Calculated properties

Within HSE06, a Cu-on-B substitution in c-boron nitride (charge +1, spin 3/2, about Td symmetry, nucleus: B with 4 N at 1.55 to 1.56 Å, 5.13 Å from the atom with the most spin, mean of 12 alike) (remark: in a test radical the isotropic part was over 25% off the all-electron value) is found to have an isotropic ¹¹B hyperfine coupling constant of 0.11 MHz and an A_dip(¹¹B) (A∥ = A_iso + 2A_dip) of 0.29 MHz.